Simulation summary

DFT-HSE06 run on Ge2Ta2W (P4/mbm, tetragonal), +3% biaxial strain in the (001) plane finished: calculated bandgap energy = 0.00 eV
optB88-vdW run on Nb3Si2Sn2Ti (P-3m1, trigonal), P-3m1 order with 5% unlike pairs (remark: doubtful: it includes the strain energy of another functional's geometry) finished: formation energy = -0.20 eV per atom
SCAN+rVV10 run on YCuNiGe2 (I-4m2) finished: calculated bandgap energy = 0.00 eV
DFT-PBEsol run on Au3Si (Pm-3m, cubic) finished: density of states N(E) averaged over approximately EF ± 0.2 eV = 0.364 states/eV per atom, mean carrier speed at the Fermi energy = 7.906 10⁵ m/s, Voigt–Reuss–Hill shear modulus = 7.74 GPa, Hill Young's modulus EH = 22.84 GPa, C11 = 162.7 GPa, C12 = 141.8 GPa
GAM run on ordered NiWSi1.5Ge0.5 (P4mm, tetragonal) finished: density of states N(E) averaged over approximately EF ± 0.2 eV = 0.723 states/eV per atom
HSE03 run on MgSc2Se2Te2 (C2, monoclinic) finished: effective mass of electrons = 1.13 m₀
DFT-r2SCAN run on CdFe2O4 (cadmium ferrite) (Imma, orthorhombic), on the lattice of MgFe2O4 finished: bulk modulus = 269 GPa
HSEsol+SOC run on CaFS (C2/m, monoclinic) finished: calculated bandgap energy = 3.45 eV